First-principles data

ordered Sn0.1Si0.9 (P21, no. 4) | the study of doping limits (r2SCAN+rVV10, against HSE06's band edges) | EF − EV at the p-type doping limit -1.42 eV | n-type doping limit below the conduction band minimum -0.94 eV
FeCoNiGa(210) slab (F-43m, no. 216) | r2SCAN | surface formation energy 2.25 J/m^2
CsGaSb2 (P42/mnm, no. 136) | HSE06 | calculated E_gap 1.62 eV
LaAl47Si16 (I4/mmm, no. 139) | r2SCAN | cell volume per atom 15.8 Å^3/atom
Na3HgRu4O12 (R3, no. 146) | r2SCAN | rigidity modulus 32 GPa | elastic modulus (E) 85 GPa
NaSbSe2 (Fd-3m) | r2SCAN | net magnetic moment μ 0.00 μ_B/atom
ordered In0.5Ga0.5N(118) slab (P-4m2, no. 115) | r2SCAN | E_vac − E_VBM 5.48 eV
Rb5Sc4O8(010) slab (Cmmm, no. 65) | r2SCAN+rVV10 | surface formation energy 0.07 J/m^2
MgCrTi2N4 (I-4m2, no. 119) | r2SCAN | bulk modulus 254 GPa
Cu2Zn2Ge3I12 (C2/m) | HSE06 | calculated E_gap 2.84 eV
InBO3 (P6322), (11-20) surface | r2SCAN | surface formation energy 1.36 J/m^2
LuNi (Cmcm, no. 63) | r2SCAN | net transport spin polarization along the majority-spin direction 0.00 % | minimum directional plasma frequency 3.60 eV | largest principal plasma frequency 5.58 eV | ρλ product 11.6 10⁻¹⁶ Ω m² | resistivity × electron MFP, best axis 8.2 10⁻¹⁶ Ω m² | (ρλ)_max (worst axis) 20.2 10⁻¹⁶ Ω m²
Pr2Ge2O7 (Fd-3m) | r2SCAN | bulk modulus 197 GPa
Rb2B3C22 (Cmmm) | r2SCAN | bulk modulus 88 GPa
V2W7N10 (Pmm2, no. 25) | r2SCAN | calculated E_gap 0.00 eV
BaCoGaGe2(103) slab (I4mm, no. 107) | r2SCAN | surface formation energy 0.81 J/m^2
Hf3PdAl2 (Fd-3m) | r2SCAN | bulk modulus 135 GPa
Mg12SbTe10I (P-42m) | derived from HSE06, and from the study of doping limits (r2SCAN+rVV10, against HSE06's band edges) | energy difference between the n-type and p-type doping limits 0.52 eV
W2B2C (P63/mmc, no. 194) | the RPA on the rivals' mixture (on r2SCAN's orbitals) | RPA energy with respect to decomposition products -10 meV atom⁻¹
Zr6CuAu2 (Fmmm, no. 69) | r2SCAN | cell volume per atom 20.6 Å^3/atom
Ta3PtGa2C (Fd-3m, no. 227) | r2SCAN | mass per unit volume 14.61 g/cc | energy above the lowest-energy combination of other phases -49 meV atom⁻¹ | E_coh per atom 6.80 eV per atom | DOS at the Fermi level 0.40 per eV per atom
ScTiTaOs4Al(112) slab (P4/mmm, no. 123) | PBEsol | WF 4.59 eV
In2Te5 (I4/m, no. 87) | r2SCAN+rVV10 | formation energy -0.31 eV per atom [experimental value: In2Te5 (phase not stated): formation enthalpy = -175.3 kJ/mol (298.15 K)]
SrPd2Pt3 (P6/mmm), neutral Pd vacancy, Pd-rich | r2SCAN | E_form 1.00 eV